DFT results

NbNiCo4 [F-43m] by PET-OMat-S (machine-learned potential) (remark: without LO-TO splitting) → highest-frequency Γ mode without LO–TO splitting 378 cm-1